First-principles data

Si–Br bond scission by HF2⁻(aq) in the Si(SiH3)3–Br cluster representing a halogen-etched Si surface (1 further explicit water, etchant at 1 mol/L, associative path) was studied in LC-ωPBE-D3(BJ)/SMD//B3LYP-D4 (remark: this method missed its lab check; the change with temperature is unreliable; rough, as its top isn't a saddle; with so few waters the barrier may be far off), where its base-10 logarithm of the per-bond Eyring rate in s⁻¹ at 80 °C and an etchant concentration of 1 mol L⁻¹ equals 6.4.
the scission by HF(aq) with HCl(aq) of the Si–N bond in the SiH(OH)2-NHSiH3 cluster model of SiN_x (3 additional explicit water molecules, 1 M preassociated etchant, associative pathway) was studied in LC-ωPBE-D3(BJ)/SMD//B3LYP-D4 (remark: this method missed its lab check; the change with temperature is unreliable; ωB97M-V's Si-N barriers are far below those from measured etch rates), where its log10 of the Eyring rate constant per bond (s⁻¹) at 80 °C and 1 M preassociated etchant equals 7.4.
the hydrolysis of the Si–C bond of SiF3-CH3 (a low-k organosilicate cluster model) in aqueous solution (6 additional explicit water molecules, pure water, associative mechanism) was studied in PBE0-D3(BJ)/SMD//B3LYP-D4 (remark: this method missed its lab check; the change with temperature is unreliable), where its log10 of the Eyring rate constant per bond (s⁻¹) in pure water at 80 °C equals -9.1 and its log10 of the Eyring rate constant per bond (s⁻¹) in pure water at 160 °C equals -6.8.
Within r2SCAN-D4/SMD//B3LYP-D4, the cleavage of the Si–Cl bond in Si(SiH3)3–Cl (a cluster model of halogen-etched silicon) by HF in aqueous solution (associative attack at 1 molar etchant, with 2 more water molecules included explicitly) (remark: this method missed its lab check; the change with temperature is unreliable) is found to have a base-10 logarithm of the per-bond Eyring rate in s⁻¹ at 80 °C and an etchant concentration of 1 mol L⁻¹ of 2.6.
the aqueous cleavage of the Si-H bond of Si(SiH3)3-H (a cluster model of silicon) by F⁻ (4 further explicit waters, etchant at 1 mol/L, associative path) was studied in PBE0-D3(BJ)/SMD//B3LYP-D4 (remark: this method missed its lab check; the change with temperature is unreliable), where its base-10 logarithm of the per-bond Eyring rate in s⁻¹ at 80 °C and an etchant concentration of 1 mol L⁻¹ equals -6.4.
Within LC-ωPBE-D3(BJ)/SMD//B3LYP-D4, the cleavage of the B–O bond in the borosilicate glass model cluster B(OH)2-OSi(OH)3 by aqueous H3PO4 (no extra explicit waters, [etchant] = 1 mol/L, by an associative mechanism) (remark: this method missed its lab check; the change with temperature is unreliable) is found to have a base-10 logarithm of the per-bond Eyring rate in s⁻¹ at 80 °C and an etchant concentration of 1 mol L⁻¹ of 3.9 and a base-10 logarithm of the per-bond Eyring rate in s⁻¹ at 160 °C and an etchant concentration of 1 mol L⁻¹ of 3.9.
Within ωB97M-V/C-PCM//B3LYP-D4, the aqueous oxidation of the Si-Si bond of SiH(OSiH3)(SiH3)-SiH3 (a cluster model of silicon's native oxide) by peracetic acid with HF (stepwise oxidation by 1 molar preassociated etchant with 3 added explicit waters) (remark: this method missed its lab check; the change with temperature is unreliable) is found to have a log10 of the Eyring rate constant per bond (s⁻¹) at 80 °C and 1 M preassociated etchant of -3.6.
the acid (H3O⁺) hydrolysis of the Ti–O bond of the Ti silicate cluster model Ti(OSiH3)2(OH)–OSiH3 in water (3 more waters included explicitly, 1 mol dm⁻³ etchant, proceeds by hydrolysis) was studied in LC-ωPBE-D3(BJ)/SMD//B3LYP-D4 (remark: this method missed its lab check; the change with temperature is unreliable; the metal has fewer neighbors than in many solids, so may react far more easily than its film; the metal may hold too few waters; ωB97M-V's barriers on metals are below measured ones; forms with a further bridge, which can be much lower, were left out), where its base-10 logarithm of the per-bond Eyring rate in s⁻¹ at 80 °C and an etchant concentration of 1 mol L⁻¹ equals 3.0 and its base-10 logarithm of the per-bond Eyring rate in s⁻¹ at 160 °C and an etchant concentration of 1 mol L⁻¹ equals 2.7.
Within ωB97M-V/C-PCM//B3LYP-D4, the aqueous cleavage of the Si-Si bond of SiF3-SiH2CH3 (a cluster model of carbon-doped silicon) by water (3 additional explicit water molecules, pure water, associative mechanism) (remark: this method missed its lab check; the change with temperature is unreliable; a lower path may exist) is found to have a log10 of the Eyring rate constant per bond (s⁻¹) in pure water at 80 °C of -9.0 and a log10 of the Eyring rate constant per bond (s⁻¹) in pure water at 160 °C of -6.5.
the hydrolysis of the Si–C bond of Si(CH3)(OH)2-CH3 (a low-k organosilicate cluster model) in aqueous solution (3 extra explicit water molecules, water only, dissociative route) was studied in PBE0-D3(BJ)/SMD//B3LYP-D4 (remark: this method missed its lab check; the change with temperature is unreliable), where its log10 of the Eyring rate constant per bond (s⁻¹) in pure water at 80 °C equals -16.6 and its log10 of the Eyring rate constant per bond (s⁻¹) in pure water at 160 °C equals -12.8.
Ge–O bond cleavage in Ge(SiH3)3-OH (a cluster model of SiGe) by HF in aqueous solution (reactants plus 3 explicit H2O, etchant conc. 1 M, direct non-adduct route) was studied in PBE0-D3(BJ)/SMD//B3LYP-D4 (remark: this method missed its lab check; the change with temperature is unreliable), where its base-10 logarithm of the per-bond Eyring rate in s⁻¹ at 80 °C and an etchant concentration of 1 mol L⁻¹ equals 1.2.
Within ωB97M-V/C-PCM//B3LYP-D4, the aqueous cleavage of the Zn-O bond of Zn(OH)(H2O)2-OZn(OH)(H2O)2 (a cluster model of an oxide of In, Ga, Zn or Sn, such as IGZO or ITO) by NH2OH (by its O) (3 additional explicit water molecules, 1 M etchant, pathway in which the metal first binds the incoming group) (remark: this method missed its lab check; the metal has fewer neighbors than in many solids, so may react far more easily than its film; the metal may hold too few waters; ωB97M-V's barriers on metals are below measured ones; forms with a further bridge, which can be much lower, were left out) is found to have a base-10 logarithm of the per-bond Eyring rate in s⁻¹ at 25 °C and an etchant concentration of 1 mol L⁻¹ of 6.2.